GGA-PBEsol gives GaAl2As2Sb (Imm2) (under biaxial strain of +2.4% in the (010) plane) a lowest optical phonon at the zone centre (negative if imaginary) of 69.28 cm⁻¹, a mean lattice thermal conductivity at 300 K of 25.26 W/(m K) and a mean lattice thermal conductivity at 300 K with a single isotope of each element of 25.61 W/(m K).

r²SCAN predicts that AcGaF6 (R-3m) (under an applied pressure of 16 GPa) (remark: without LO-TO splitting) has a highest zone-center phonon of 666 cm-1.

GFN1-xTB (tight binding) gives TiSe2 (titanium diselenide) (R3m) (remark: doubtful: it relaxed to a cell whose proportions differ from the given one's by over 8%; without LO-TO splitting) a highest zone-center phonon of 265 cm-1.

GGA-PBEsol gives ordered Sr0.5Ca0.5Cl (R-3m) an elastic Debye temperature of 181.2 K.

r²SCAN gives VMo3 (Immm) a lowest optical phonon at the zone centre (negative if imaginary) of 185.2 cm⁻¹, an electron-phonon coupling constant λ of 0.252 and an electrons' mean free path at 300 K of 17.84 nm.

GGA-PBEsol predicts that W3SiGe5 (C2) has a transverse speed of sound in a polycrystal of 3.084 km/s and an elastic Debye temperature of 416.9 K.

LDA gives CdSnO3 (cadmium metastannate) (Pnma) (remark: doubtful: it includes the strain energy of another functional's geometry) a formation energy of -1.7 eV/atom.

r2SCAN+SOC gives Al4NP2Sb (P3m1) (constrained to the Ga4NP2Sb lattice) a density of states within about 0.2 eV of the Fermi level of 0.076 states/eV per atom.

DD-RSH-CAM gives Ca2H3Cl (P-3m1) a calculated band gap of 3.5 eV.

GGA-PBEsol gives IrAuSn4 (P4/mmm) a formation energy of -0.2 eV/atom.

PET-OMat-S (machine-learned potential) gives Sc3YAl8 (P3m1) a shear modulus (Hill average) of 64.96 GPa, a Young's modulus (Hill average) of 154.9 GPa, an elastic constant C11 of 176.1 GPa, an elastic constant C12 of 35.41 GPa, an elastic constant C13 of 43.30 GPa and an elastic constant C33 of 158.3 GPa.

r²SCAN predicts that ordered GaP0.2As0.8 (I-4m2) (under biaxial strain of +1.6% in the (001) plane, other dimensions fixed) has an energy relative to the unstrained cell of 5.936 meV/atom and a mean in-plane stress, positive in tension of 2.580 GPa.